Simulation summary

| Formula | Space group | Case | Theory | Remark | Result |
|---|---|---|---|---|---|
| orthorhombic NiGe | - | - | optB86b-vdW | - | electronic density of states near the Fermi level (within about 0.2 eV) 0.292 states/eV per atom |
| Fe2Si(10-10) | P-62m, hexagonal | 22.2-Å-thick slab | hybrid DFT (HSE06) | - | electronic density of states near the Fermi level (within about 0.2 eV) 0.275 states/eV per atom; spin polarization around the Fermi energy -30.01 %; maximum spin magnetic moment on a single atom 2.974 μB |
| Fe3Ni2(0 0 1) | Pmna, orthorhombic | 11.3-Å-thick slab | hybrid DFT (HSE06) | - | electronic density of states near the Fermi level (within about 0.2 eV) 0.404 states/eV per atom; spin polarization around the Fermi energy -50.05 %; maximum spin magnetic moment on a single atom 3.171 μB |
| Zr2AlSi2(0 1 0) | C2/c, monoclinic | 5.2-Å-thick slab | rMS-RPBEl | - | electronic density of states near the Fermi level (within about 0.2 eV) 0.517 states/eV per atom |
| CaZrIr2Al | I-4m2 | (100) surface, 4.2 Å film | vdW-DF3-opt1 | doubtful | electronic density of states near the Fermi level (within about 0.2 eV) 0.724 states/eV per atom |
| fcc Ir(3 1 1) | - | 10.4-Å-thick slab | v2-sregTM | - | electronic density of states near the Fermi level (within about 0.2 eV) 1.138 states/eV per atom |
| Sc4ZrN5(0 1 0) | Immm, orthorhombic | 8.9-Å-thick slab | DFT-PBEsol | - | electronic density of states near the Fermi level (within about 0.2 eV) 0.149 states/eV per atom |
| Sr4Mg5La(1 1 0) | P4/mmm, tetragonal | 11.5-Å-thick slab | DFT (r2SCAN) | - | electronic density of states near the Fermi level (within about 0.2 eV) 1.051 states/eV per atom |
| Ru4RhAl5 | - | (110)-oriented film, approximately 9 Å thick, {310} in cubic notation, with platinum replacing the outermost aluminum | hybrid DFT (HSE06) | - | electronic density of states near the Fermi level (within about 0.2 eV) 0.548 states/eV per atom |
| LaAg3In2(10-10) | P6_3/mmc, hexagonal | 12.4-Å-thick slab | vdW-DF3-opt1 | doubtful | electronic density of states near the Fermi level (within about 0.2 eV) 0.504 states/eV per atom |
| Pt2B | P6_3/mmc, hexagonal | - | DFT-PBEsol | - | electronic density of states near the Fermi level (within about 0.2 eV) 0.573 states/eV per atom |
| HfTa2MoC4(0 1 0) | C2/m, monoclinic | 6.3-Å-thick slab | DFT (r2SCAN) | - | electronic density of states near the Fermi level (within about 0.2 eV) 0.362 states/eV per atom |
| Ti4TaRu(0 1 0) | C2/m, monoclinic | 4.5-Å-thick slab | optB88-vdW | - | electronic density of states near the Fermi level (within about 0.2 eV) 1.550 states/eV per atom |
| NbPdGa(1 1 0) | I4mm, tetragonal | 6.1-Å-thick slab | DFT (r2SCAN) | - | electronic density of states near the Fermi level (within about 0.2 eV) 0.521 states/eV per atom |
| NiCu2Sn4(0 0 1) | C2/m, monoclinic | 10.3-Å-thick slab | TM | - | electronic density of states near the Fermi level (within about 0.2 eV) 0.402 states/eV per atom |
| VIr2(0 0 1) | I4_1/amd, tetragonal | 17.3-Å-thick slab | DFT-PBEsol | - | electronic density of states near the Fermi level (within about 0.2 eV) 1.040 states/eV per atom; spin polarization around the Fermi energy 7.28 %; maximum spin magnetic moment on a single atom 0.176 μB |
| TbGa2(11-20) | P6/mmm, hexagonal | 4.2-Å-thick slab | DFT (r2SCAN) | doubtful: the cell isn't fully relaxed | electronic density of states near the Fermi level (within about 0.2 eV) 1.494 states/eV per atom; spin polarization around the Fermi energy -46.37 %; maximum spin magnetic moment on a single atom 6.030 μB |
| BaLaPd2Sb2 | P-3m1 | (11-20) surface, 6.8 Å film | DFT-PBEsol | - | electronic density of states near the Fermi level (within about 0.2 eV) 0.834 states/eV per atom |
| Ni2AgAl3(11-20) | P3m1, trigonal | 4.2-Å-thick slab | DFT (LDA) | doubtful | electronic density of states near the Fermi level (within about 0.2 eV) 0.868 states/eV per atom |
| AuCuIn4 | P4/mmm, tetragonal | - | DFT (r2SCAN) | - | electronic density of states near the Fermi level (within about 0.2 eV) 0.326 states/eV per atom |
| Ba2Au6ZnGa | R-3m | (11-20) surface, 10.3 Å film | DFT-PBEsol | doubtful | electronic density of states near the Fermi level (within about 0.2 eV) 0.369 states/eV per atom |
| TaRhAl2(1 1 0) | P4/mmm, tetragonal | 4.1-Å-thick slab | hybrid DFT (HSE06) | doubtful | electronic density of states near the Fermi level (within about 0.2 eV) 0.536 states/eV per atom |
| Zr6PtPd(1 0 0) | I4/mmm, tetragonal | 4.7-Å-thick slab | DFT (r2SCAN) | doubtful | electronic density of states near the Fermi level (within about 0.2 eV) 0.919 states/eV per atom |
| ScAgAs2(1 0 1) | P4/nmm, tetragonal | 10.7-Å-thick slab | r²SCAN+SOC | - | electronic density of states near the Fermi level (within about 0.2 eV) 0.322 states/eV per atom |
| CrRu5 | Cm, monoclinic | - | DFT (r2SCAN) | - | electronic density of states near the Fermi level (within about 0.2 eV) 0.892 states/eV per atom; Voigt–Reuss–Hill shear modulus 190.5 GPa; VRH-averaged elastic modulus E 478.7 GPa; Poisson's ratio (Hill) 0.256; longitudinal acoustic velocity (polycrystalline average) 7.050 km s⁻¹; speed of sound (shear waves, polycrystal) 4.036 km s⁻¹ |
| CeRh2Ge2(1 0 0) | I4/mmm, tetragonal | 4.1-Å-thick slab | DFT (r2SCAN) | - | electronic density of states near the Fermi level (within about 0.2 eV) 1.210 states/eV per atom |
| Zr5NO2 | - | (110) film, about 10 Å thick (on the ordered crystal's own axes), with Se for the outermost O | DFT-PBEsol | - | electronic density of states near the Fermi level (within about 0.2 eV) 0.733 states/eV per atom |
| V4N2PAs(11-20) | P-6m2, hexagonal | 4.5-Å-thick slab | HSEsol | - | electronic density of states near the Fermi level (within about 0.2 eV) 0.243 states/eV per atom |
| hcp Ba(10-10) | - | 7.5-Å-thick slab | HSE03 | - | electronic density of states near the Fermi level (within about 0.2 eV) 2.070 states/eV per atom |
| InAuAs2 | C2/m | - | hybrid DFT (HSE06) | - | electronic density of states near the Fermi level (within about 0.2 eV) 0.197 states/eV per atom; mean magnitude of the group velocity on the Fermi surface 10.15 10⁵ m/s |
| CaCo2B2N(1 0 0) | I4/mmm, tetragonal | 3.4-Å-thick slab | DFT (LDA) | - | electronic density of states near the Fermi level (within about 0.2 eV) 0.871 states/eV per atom; spin polarization around the Fermi energy -51.38 %; maximum spin magnetic moment on a single atom 0.959 μB |
| Ta3Ni2 | I4/mmm | (110) surface, 4.5 Å film | DFT-PBEsol | - | electronic density of states near the Fermi level (within about 0.2 eV) 1.220 states/eV per atom |